Task: estimate the r²SCAN (on a learned potential's structures, which DFT didn't relax again where its forces were small, with any size correction from that potential's own relaxations) result for ThOF2 (P6_3/mmc, #194) (ion: F, by: vacancy, directions: 3).
Answer: migration barrier for F by vacancies in all three directions 0.74 eV